Task: estimate the DFT (r2SCAN) result for Sr8Cu3In4N5 (Immm, orthorhombic).
Answer: elastic constant (C11) 99.8 GPa, elastic constant (C12) 38.8 GPa, elastic constant (C13) 26.7 GPa, elastic constant (C22) 88.0 GPa, elastic constant (C23) 34.9 GPa and elastic constant (C33) 94.0 GPa

Task: estimate the DFT (r2SCAN) result for Mn4Co8Al3Ge (R-3m, rhombohedral).
Answer: plasma frequency 2.23 eV, rms Fermi velocity 2.23 ×10⁵ m/s, resistivity times mean free path 25.4 ×10⁻¹⁶ Ω m², lowest plasma frequency 2.20 eV, highest plasma frequency 2.25 eV and resistivity times mean free path along best axis 24.8 ×10⁻¹⁶ Ω m²

Q: What does DFT (r2SCAN) give for YMgPd6 (P4/mmm, tetragonal)?
A: The wavelength (dip in reflectance) is 610 nm and the reflectance (dip in reflectance) is 45 %.

Task: estimate the DFT (r2SCAN) result for inverse Heusler Fe2CoAl.
Answer: reflectance (450 nm) 52 %, reflectance (550 nm) 57 %, reflectance (633 nm) 57 % and reflectance (650 nm) 59 %

Task: estimate the DFT (r2SCAN) result for Sr(HF2)2 (Fddd, orthorhombic).
Answer: quadrupole coupling size (H) 0.060 MHz, highest NQR line (H) 0.045 MHz, field gradient Vzz (F) 10.7 ×10²¹ V/m² and field gradient's asymmetry (F) 0.27

Task: estimate the DFT (r2SCAN) result for La3RuSn (P-1, triclinic).
Answer: electrons per atom (filled shells, La 5d) 2.2, band centre from the Fermi level (filled shells, La 5d) -1.82 eV, electrons per atom (filled shells, La 4f) 0.2, band centre from the Fermi level (filled shells, La 4f) -1.66 eV, electrons per atom (filled shells, Ru 4d) 7.3 and band centre from the Fermi level (filled shells, Ru 4d) -2.34 eV

Task: estimate the DFT (r2SCAN) result for Sc6SbP2Se3 (C2/m, monoclinic).
Answer: elastic constant (C46) -8.2 GPa

Task: estimate the r²SCAN+rVV10 result for RbMnAs (P4/nmm, tetragonal).
Answer: electrons per atom (filled shells, As 4p) 4.6 and band centre from the valence band top (filled shells, As 4p) -2.20 eV

Task: estimate the DFT (r2SCAN) result for K2AcReO6 (Fm-3m, cubic).
Answer: mean Bader charge (K) 0.87 e, mean Bader charge (Ac) 2.30 e, mean Bader charge (Re) 3.17 e and mean Bader charge (O) -1.20 e

Task: estimate the r²SCAN+U shifted to the HSE06 gap result for Ba3NiNb2O9 (P-3m1).
Answer: onset of direct absorption at 1 per μm 4.61 eV, theoretical onset above band gap 0.29 eV, onset of direct absorption at 10 per μm 4.84 eV, direct absorption at 589 nm 0.00 per μm and efficiency of an ideal solar cell 0.5 μm thick by direct absorption 0.0 %

Q: What does r²SCAN+rVV10 give for Tc(CO)3(OH)·H2O (I-4, tetragonal)?
A: The hole mass (in the ab plane) is 38 m_e.

Q: What does DFT (r2SCAN) give for CuZnGa4 (I4/mcm, tetragonal)?
A: The mean Bader charge (Cu) is -0.41 e, the mean Bader charge (Zn) is 0.09 e and the mean Bader charge (Ga) is 0.08 e.

Task: estimate the DFT (r2SCAN) result for Sc6Rh5Sn (Immm, orthorhombic).
Answer: volume 17.5 Å³/atom

Q: What does DFT (r2SCAN) give for Tb3Pd7P4 (C2/m, monoclinic)?
A: The unscreened plasma energy of free electrons is 2.61 eV, the least unscreened plasma energy over polarisations is 2.19 eV, the lowest plasmon is 15.99 eV, the sunlight absorbed by an opaque piece is 51 %, the daylight through a 10 nm film is 31 % and the width of hyperbolic range is 0.00 eV.

Q: What does r²SCAN+rVV10 give for K3Al2Sb3 (Cmcm)?
A: The electrons per atom (filled shells, K 3p) is 6.0, the band centre from the valence band top (filled shells, K 3p) is -14.74 eV, the electrons per atom (filled shells, Al 3p) is 1.9, the electrons per atom (filled shells, Sb 5s) is 1.6, the band centre from the valence band top (filled shells, Sb 5s) is -8.63 eV and the electrons per atom (filled shells, Sb 5p) is 4.1.

Task: estimate the DFT (r2SCAN) result for YZrMn17 (P1, triclinic).
Answer: states at the Fermi level per eV per atom of its element (Y 4d) 0.63, states at the Fermi level per eV per atom of its element (Zr 4d) 0.91 and states at the Fermi level per eV per atom of its element (Mn 3d) 0.41

Q: What does DFT (r2SCAN) give for LaCrN2 (Cmce, orthorhombic)?
A: The electrons per atom (filled shells, N 2p) is 4.0 and the band centre from the Fermi level (filled shells, N 2p) is -4.15 eV.

Task: estimate the DFT (r2SCAN) result for ScPd2Cu (Fm-3m, cubic).
Answer: formation energy -0.64 eV/atom

Task: estimate the r²SCAN+rVV10 result for YSn2Te4 (Cmcm, orthorhombic).
Answer: absorption of a small sphere in water (400 to 700 nm) 9.1 μm²/μm³ and absorption of a small sphere in water (700 to 1350 nm) 2.8 μm²/μm³

Task: estimate the r²SCAN+rVV10 result for Tl3LaNp2Te6 (C2/m, monoclinic).
Answer: magnetic moment 0.00 μB/atom

Q: What does r²SCAN+rVV10 give for AgV4Te8 (F-43m, cubic)?
A: The mean Bader charge (Ag) is 0.06 e, the mean Bader charge (V) is 1.14 e and the mean Bader charge (Te) is -0.58 e.

Q: What does r²SCAN+rVV10 give for C7H5N3S2 (P2_1/c, monoclinic)?
A: The energy above hull is 249 meV/atom, the cohesive energy is 4.99 eV/atom and the density is 1.64 g/cm³.

Q: What does r²SCAN shifted to the HSE06 gap give for Ca5Ta4O15 (P-3c1, trigonal)?
A: The onset of direct absorption at 1 per μm is 5.38 eV, the theoretical onset above band gap is 0.12 eV, the onset of direct absorption at 10 per μm is 5.61 eV, the direct absorption at 589 nm is 0.00 per μm and the efficiency of an ideal solar cell 0.5 μm thick by direct absorption is 0.0 %.

Q: What does DFT (r2SCAN) give for o-MoRuP?
A: The elastic constant (C44) is 135 GPa, the elastic constant (C55) is 126 GPa and the elastic constant (C66) is 151 GPa.

Task: estimate the hybrid DFT (HSE06) result for Ag7AlF12 (P-1, triclinic).
Answer: sizes of the largest moments within atomic spheres (Ag) 0.54 μB and sizes of the largest moments within atomic spheres (F) 0.10 μB

Q: What does r²SCAN+rVV10 give for SrCdAsI (R-3m, rhombohedral)?
A: The electron effective mass is 0.17 m_e.

Task: estimate the DFT (r2SCAN) result for Nb11Ru (Immm, orthorhombic).
Answer: interband ε2 (3 eV) 19 and interband ε2 (5 eV) 19

Task: estimate the DFT (r2SCAN) result for γ-brass Co2Zn11.
Answer: unscreened plasma energy of free electrons 3.56 eV, lowest plasmon 13.28 eV, sunlight absorbed by an opaque piece 40 %, daylight through a 10 nm film 13 % and mean interband ε2 from 800 to 2500 nm 32

Task: estimate the DFT (r2SCAN) result for Ag2AuGa (P4/mmm, tetragonal).
Answer: colour CIELAB (L*) 91, colour CIELAB (a*) -1, colour CIELAB (b*) 6 and colour CIELAB (C*) 6

Q: What does r²SCAN+rVV10 give for LaCe3Th2P6 (C2/m, monoclinic)?
A: The magnetic moment is 0.00 μB/atom.

Task: estimate the DFT (r2SCAN) result for Zr2Mo3Cr (R-3m, rhombohedral).
Answer: field gradient Vzz (Zr) -1.98 ×10²¹ V/m², field gradient's asymmetry (Zr) 0.00, quadrupole coupling size (Zr) 8.41 MHz, highest NQR line (Zr) 2.52 MHz, field gradient Vzz (Mo) -4.71 ×10²¹ V/m² and field gradient's asymmetry (Mo) 0.53

Task: estimate the DFT (r2SCAN) result for La2O2(O2) (Immm, orthorhombic).
Answer: electron effective mass 1.80 m_e